First-principles data

At the DFT (r2SCAN) level, La11Rh4Ag9 (Cmmm) shows a field gradient Vzz (Rh) of 7.55 ×10²¹ V/m² and a field gradient's asymmetry (Rh) of 0.33. According to hybrid DFT (HSE06), Rb$_{2}$LiUCl$_{6}$ (No. 225) has a theoretical least direct gap of 2.97 eV. According to r2SCAN+rVV10, TcC4H6S4 (C2/m) has a mean Bader charge (Tc) of 1.00 e, a mean Bader charge (C) of -0.16 e, a mean Bader charge (H) of 0.08 e and a mean Bader charge (S) of -0.21 e. According to DFT (r2SCAN), Zr$_{6}$C$_{2}$O (No. 58) has a volume of 17 Å³ per atom. At the DFT (r2SCAN) level, Hf$_{2}$CuAl$_{3}$ (No. 8) shows an absorption of a small sphere in water (400 to 700 nm) of 13 μm²/μm³ and an absorption of a small sphere in water (700 to 1350 nm) of 5.6 μm²/μm³. According to r2SCAN+rVV10, Ge(BF$_{4}$)$_{2}$ (No. 12) has a distance to the next valence band of 0.81 eV. At the DFT (r2SCAN) level, RhAg3Zn4 (P4/mmm) shows a unscreened plasma energy of free electrons of 6.91 eV, a least unscreened plasma energy over polarisations of 6.01 eV, a lowest plasmon of 11.29 eV, a plasmonic quality −ε1/ε2 at 633 nm of 1.5, a sunlight absorbed by an opaque piece of 25 % and a daylight through a 10 nm film of 38 %. According to DFT (r2SCAN), Mn$_{2}$FePt$_{5}$ (No. 65) has a states at the Fermi level per eV per atom of its element (Mn 3d) of 0.14, a states at the Fermi level per eV per atom of its element (Fe 3d) of 0.82 and a states at the Fermi level per eV per atom of its element (Pt 5d) of 0.34. According to r2SCAN+rVV10, C$_{24}$H$_{22}$I$_{6}$S$_{6}$ (No. 2) has an electron density of states mass of 7.9 m_e, an effective density of conduction states at 300 K of 5.6e+20 per cm³, a distance to the next conduction band of 0.76 eV, a hole mass of 2.5 m_e, a hole density of states mass of 3.4 m_e and an effective density of valence states at 300 K of 1.6e+20 per cm³. At the DFT (r2SCAN) level, Nb$_{2}$P$_{4}$O$_{15}$ (No. 2) shows a mean electron mass of 7.30 electron masses. At the DFT (r2SCAN) level, Ca$_{6}$AuZn$_{5}$ (No. 65) shows a shear modulus of 24.7 GPa, a Young's modulus of 61.4 GPa, a Poisson ratio of 0.24, a density of 4.37 g/cm³, a hydrostatic bulk modulus of 39.6 GPa and a universal anisotropy index of 0.44. At the DFT (r2SCAN) level, BaPr2MnS5 (I4/mcm) shows a mean electron mass of 0.53 electron masses.